DFT results

With PBE, we obtain for a (0001)-oriented chi-WCo$_{3}$ surface (thickness t = 8.2 Å) a density of states within about 0.2 eV of the Fermi level of 0.939 states/eV per atom, a spin polarisation near the Fermi level of -51.30 % and a largest spin moment on one atom of 0.663 μB.
Calculations on Mg4SSeTe2 (Pmm2, orthorhombic) with PBEsol yield an energy of formation of -1.0 eV/atom.
Calculations on Mg$_{2}$Cd$_{2}$ZnHgTe$_{6}$ (C2, monoclinic) with PBE yield a volume of 34 Å³/atom.
Calculations on IrNiGeSi (Pmm2, orthorhombic) with MACE-MPA-0 (machine-learned potential) yield an energy of formation of -0.3 eV/atom.